At the r2SCAN+DMFT at 600 K with U = 6 eV, paramagnetic, with an assumed rate for phonons level, La3Mn4Sn4 in Immm (u: 6.0, double counting: following, bands: r2scan, kelvin: 600) shows a ρ (paramagnetic, DMFT, T = 600 K) of 239 μΩ·cm and a paramagnetic DMFT Seebeck coefficient at 600 K of 5.8 μV K⁻¹. According to r2SCAN+DMFT at 600 K with a fixed double counting, paramagnetic, with an assumed rate for phonons, MnRuSn in C2/m has a ρ (paramagnetic, DMFT, T = 600 K) of 170 μΩ·cm and a paramagnetic DMFT Seebeck coefficient at 600 K of -5 μV K⁻¹. At the r2SCAN+DMFT at 600 K with U = 7.4 eV and a fixed double counting, paramagnetic, with an assumed rate for phonons level, Fe5B3 in I4/mcm, tetragonal (u: 7.4, double counting: fixed, bands: r2scan, kelvin: 600) shows a ρ (paramagnetic, DMFT, T = 600 K) of 86 μΩ·cm. According to r2SCAN+DMFT at 600 K with J = 0.35 eV and a fixed double counting, paramagnetic, with an assumed rate for phonons, Heusler Co2MnGa (j: 0.35, double counting: fixed, bands: r2scan, kelvin: 600) has a ρ (paramagnetic, DMFT, T = 600 K) of 121 μΩ·cm and a paramagnetic DMFT Seebeck coefficient at 600 K of -21 μV K⁻¹. At the r2SCAN+DMFT at 600 K with a fixed double counting, paramagnetic, with an assumed rate for phonons level, CuNi2O4 in Fd-3m (double counting: fixed, bands: r2scan, kelvin: 600) shows a ρ (paramagnetic, DMFT, T = 600 K) of 169 μΩ·cm. At the r2SCAN+DMFT at 600 K with a fixed double counting, paramagnetic, with an assumed rate for phonons level, CrTi4N5 in I4/mmm, tetragonal (double counting: fixed, bands: r2scan, kelvin: 600) (remark: with mostly assumed scattering) shows a ρ (paramagnetic, DMFT, T = 600 K) of 41 μΩ·cm and a paramagnetic DMFT Seebeck coefficient at 600 K of 0.1 μV K⁻¹. At the r2SCAN+DMFT at 600 K with J = 1.05 eV and a fixed double counting, paramagnetic, with an assumed rate for phonons level, D019 Fe3Ge in P63/mmc (j: 1.05, double counting: fixed, bands: r2scan, kelvin: 600) shows a ρ (paramagnetic, DMFT, T = 600 K) of 137 μΩ·cm and a paramagnetic DMFT Seebeck coefficient at 600 K of -5.2 μV K⁻¹. According to r2SCAN+DMFT at 600 K with a fixed double counting, paramagnetic, with an assumed rate for phonons, Mn4Fe2Ga3 in I4/mmm, tetragonal (double counting: fixed, bands: r2scan, kelvin: 600) has a ρ (paramagnetic, DMFT, T = 600 K) of 163 μΩ·cm and a paramagnetic DMFT Seebeck coefficient at 600 K of -5 μV K⁻¹. According to r2SCAN+DMFT at 600 K with U = 6.6 eV and a fixed double counting, paramagnetic, with an assumed rate for phonons, Fe5B2 in C2/c, monoclinic (u: 6.6, double counting: fixed, bands: r2scan, kelvin: 600) has a ρ (paramagnetic, DMFT, T = 600 K) of 95 μΩ·cm.